Compound  Symmetry  Case  Theory  Remark  Result
monoclinic ordered In0.75Al0.25N  Pm  neutral v(Al) (site 1 of 2), 32-atom cell, from the pure elements  HSE06 hybrid DFT  -  formation energy 9.1 eV
monoclinic AgGa2Sc8  C2/m  -  DFT (PBEsol)  -  a-axis length 16.45 Å; unit-cell parameter b 4.612 Å; cell parameter along the c axis 6.350 Å; density ρ 4.311 g/cc; average nearest-neighbor distance ⟨d_NN⟩ 2.805 Å; conventional-cell β 103.9 deg
(001) orthorhombic I5Na4Tl surface  Immm  11.5 Å film  WC  -  ionization potential 4.9 eV
tetragonal As3Ca2La4N2  I4/mmm  neutral v(N), 33-atom cell  r2SCAN meta-GGA  -  DOS near E_F (about ±0.4 eV) 0.331 states/eV per atom
monoclinic Hf7N8Pd  Cm  far pair  vdW-DF  doubtful: a label or description may not fit the structure that was computed  DOS near E_F (about ±0.4 eV) 0.231 states/eV per atom
monoclinic Ga5InP6  Pm  neutral v(Ga) (site 2 of 5), 24-atom cell  r2SCAN+D3(BJ)-ATM  doubtful: the moment doesn't fit the electron count, so bands are partly filled on this k-mesh  net spin magnetization integrated over the cell 1.469 μB; largest on-site spin moment 0.279 μB
rhombohedral Ag3S8Zr3  R-3m  Hf(Zr), 1 in 6  r2SCAN+SOC  doubtful: the cells may differ in a second way, such as a distortion that only some of them made, so their differences needn't come from the stated change  DOS near E_F (about ±0.4 eV) 0.253 states/eV per atom
L12 CrNi3  -  neutral Ni(Cr), 32-atom cell  r2SCAN meta-GGA  -  DOS near E_F (about ±0.4 eV) 1.245 states/eV per atom; spin polarisation near the Fermi level 14.08 %; net spin magnetization integrated over the cell 25.82 μB; largest on-site spin moment 2.614 μB
YAgHfS4  Imma  Ta substituting for Hf, 25% Ta  r2SCAN+D3(BJ)-ATM  -  calculated largest eigenvalue gap in the neighborhood of the Fermi level 0.628 eV; calculated occupied-unoccupied gap 0.000 eV
(001) tetragonal Sb5Sc4Ti surface  I4/mmm  14.4 Å film  r2SCAN meta-GGA  -  DOS near E_F (about ±0.2 eV) 0.321 states/eV per atom
hexagonal AuIn3Ni2Y3  P-62m  -  HSE06 hybrid DFT  -  DOS near E_F (about ±0.2 eV) 0.474 states/eV per atom
trigonal Al2LaMgPt2  P-3m1  -  MACE-MPA-0 (machine-learned potential)  without LO-TO splitting  highest-frequency Γ mode without LO–TO splitting 309 cm^-1